DFT results

At the PET-MAD-S 1.6 (machine-learned potential) level, KTlBa2Br6 (space group R3) shows an elastic constant C44 of 5.48 GPa, a Poisson's ratio νH in the Hill approximation of 0.388, a longitudinal wave velocity of the polycrystalline aggregate of 2.340 km s⁻¹, a transverse wave speed cT in a polycrystalline solid of 1.001 km s⁻¹ and a Debye temperature (elastic) of 96.35 K. According to PET-MAD-S 1.6 (machine-learned potential), SrLaCu₂Sb₂ (space group P3̄m1, No. 164) has an elastic constant C44 of 36.74 GPa, a Poisson's ratio νH in the Hill approximation of 0.246, a longitudinal wave velocity of the polycrystalline aggregate of 4.019 km s⁻¹, a transverse wave speed cT in a polycrystalline solid of 2.332 km s⁻¹ and a Debye temperature (elastic) of 262.4 K. At the MACE-MPA-0 (machine-learned potential) level, GaAlNP (space group R3m, No. 160) shows an elastic constant C44 of 39.64 GPa, a Poisson's ratio νH in the Hill approximation of 0.291, a theoretical Vickers hardness (Hv, empirical model) of 6.468 GPa, a longitudinal wave velocity of the polycrystalline aggregate of 6.271 km s⁻¹, a transverse wave speed cT in a polycrystalline solid of 3.402 km s⁻¹ and a Debye temperature (elastic) of 449.5 K. According to MACE-MPA-0 (machine-learned potential), ordered Sn₀.₆Ge₀.₂Si₀.₂ (space group R3m, No. 160) has an elastic constant C44 of 12.76 GPa, a Poisson's ratio νH in the Hill approximation of 0.351, a theoretical Vickers hardness (Hv, empirical model) of 2.293 GPa, a longitudinal wave velocity of the polycrystalline aggregate of 3.585 km s⁻¹, a transverse wave speed cT in a polycrystalline solid of 1.716 km s⁻¹ and a Debye temperature (elastic) of 186.1 K. At the PBEsol level, Sc₂PdAg (space group Fm3̄m, No. 225) shows an elastic constant C44 of 41.98 GPa, a Poisson's ratio νH in the Hill approximation of 0.353, a longitudinal wave velocity of the polycrystalline aggregate of 4.736 km s⁻¹, a transverse wave speed cT in a polycrystalline solid of 2.257 km s⁻¹ and a Debye temperature (elastic) of 286.6 K. According to PBEsol, ordered HgS₀.₈Te₀.₂ (space group I4̄, No. 82) has an elastic constant C44 of 22.38 GPa, a Poisson's ratio νH in the Hill approximation of 0.375, a longitudinal wave velocity of the polycrystalline aggregate of 3.112 km s⁻¹, a transverse wave speed cT in a polycrystalline solid of 1.393 km s⁻¹ and a Debye temperature (elastic) of 156.0 K. According to SevenNet-0 (machine-learned potential), Hg₂SnSiSb₄ (space group I4̄, No. 82) has an elastic constant C44 of 9.65 GPa, a Poisson's ratio νH in the Hill approximation of 0.409, a longitudinal wave velocity of the polycrystalline aggregate of 2.797 km s⁻¹, a transverse wave speed cT in a polycrystalline solid of 1.098 km s⁻¹ and a Debye temperature (elastic) of 114.2 K. According to MACE-MPA-0 (machine-learned potential), Ga₇P₂Bi₄Sb (space group R3m, No. 160) has an elastic constant C44 of 16.96 GPa, a Poisson's ratio νH in the Hill approximation of 0.336, a longitudinal wave velocity of the polycrystalline aggregate of 3.421 km s⁻¹, a transverse wave speed cT in a polycrystalline solid of 1.701 km s⁻¹ and a Debye temperature (elastic) of 185.5 K. According to HSE06, Y2CuIn (space group Fm-3m) has an elastic constant C44 of 43.00 GPa, a Poisson's ratio νH in the Hill approximation of 0.264, a longitudinal wave velocity of the polycrystalline aggregate of 4.335 km s⁻¹, a transverse wave speed cT in a polycrystalline solid of 2.455 km s⁻¹ and a Debye temperature (elastic) of 280.2 K. At the SevenNet-0 (machine-learned potential) level, CsNaHgF₆ (space group P312, No. 149) (remark: doubtful: the cell is unstable against strain in DFT) shows an elastic constant C44 of 8.60 GPa, a Poisson's ratio νH in the Hill approximation of 0.326, a longitudinal wave velocity of the polycrystalline aggregate of 2.466 km s⁻¹, a transverse wave speed cT in a polycrystalline solid of 1.254 km s⁻¹ and a Debye temperature (elastic) of 148.7 K. At the PET-OMAD-S (machine-learned potential) level, Mg2AgAlS4 (space group I-42m) shows an elastic constant C44 of 26.33 GPa, a Poisson's ratio νH in the Hill approximation of 0.356, a longitudinal wave velocity of the polycrystalline aggregate of 5.454 km s⁻¹, a transverse wave speed cT in a polycrystalline solid of 2.582 km s⁻¹ and a Debye temperature (elastic) of 310.5 K. According to PET-MAD-S 1.6 (machine-learned potential), Ca2ZnNSb (space group P4/mmm) has an elastic constant C44 of 64.76 GPa, a Poisson's ratio νH in the Hill approximation of 0.198, a longitudinal wave velocity of the polycrystalline aggregate of 5.341 km s⁻¹, a transverse wave speed cT in a polycrystalline solid of 3.278 km s⁻¹ and a Debye temperature (elastic) of 396.9 K. According to PET-OMat-S (machine-learned potential), CoPdGe₄ (space group R3̄m, No. 166) (remark: doubtful: it relaxed to a cell whose proportions differ from the given one's by over 8%) has an elastic constant C44 of 36.94 GPa, a Poisson's ratio νH in the Hill approximation of 0.360, a longitudinal wave velocity of the polycrystalline aggregate of 4.410 km s⁻¹, a transverse wave speed cT in a polycrystalline solid of 2.061 km s⁻¹ and a Debye temperature (elastic) of 269.7 K. At the MACE-MPA-0 (machine-learned potential) level, ZnPtAl5 (space group P4/mmm) shows an elastic constant C44 of 9.66 GPa, a Poisson's ratio νH in the Hill approximation of 0.412, a longitudinal wave velocity of the polycrystalline aggregate of 4.582 km s⁻¹, a transverse wave speed cT in a polycrystalline solid of 1.771 km s⁻¹ and a Debye temperature (elastic) of 232.7 K. According to PBEsol, RbKNaAs (space group F4̄3m, No. 216) has an elastic constant C44 of 6.24 GPa and a longitudinal wave velocity of the polycrystalline aggregate of 2.975 km s⁻¹. At the PET-OMat-S (machine-learned potential) level, Hg₂SnGeP₄ (space group I4̄, No. 82) shows an elastic constant C44 of 40.06 GPa, a Poisson's ratio νH in the Hill approximation of 0.282, a longitudinal wave velocity of the polycrystalline aggregate of 4.048 km s⁻¹, a transverse wave speed cT in a polycrystalline solid of 2.229 km s⁻¹ and a Debye temperature (elastic) of 253.7 K.